cubic InP [F-43m, No. 216], P-on-In antisite defect paired with a Be-on-In substitution, charge -1, Cs symmetry, local vibrational mode: the 3rd highest of 13 found about its light atoms by HSE06 at r2SCAN's lattice (remark: further local modes may be missing; the cell may be too small) → harmonic mode frequency ω (64-site supercell, Brillouin zone sampled at one point) 461 cm⁻¹
wurtzite ZnO [P63mc, No. 186], Sn-on-Zn substitution paired with an Al-on-Zn substitution, charge +1, Cs symmetry, local vibrational mode: the 3rd highest of 7 by HSE06 at r2SCAN's lattice (remark: its lab check passed, but had no case like this; the structure may be metastable in r2SCAN) → harmonic vibrational frequency 690 cm⁻¹